Computed values

When NbTi3N2 (space group Imma, No. 74) is calculated with LDA, the density of states within about 0.4 eV of the Fermi energy is 0.525 states/eV per atom.

When W3NbS7Se (space group P3m1, No. 156) (biaxially strained by -1.5% in the (0001) plane) is calculated with GFN1-xTB (tight binding), the density of states within about 0.4 eV of the Fermi energy is 0.330 states/eV per atom.